When hydrogen interstitial in low-density a-InGaZnO4 with a density of 5.53 g cm⁻³ is calculated with r²SCAN + transition-state theory (remark: a learned potential made the glass; the activation energy is too high, to judge by measurements), the standard deviation over samples of the activation energy of the defect's diffusivity (charge +1, 100 to 400 °C) is 0.10 eV.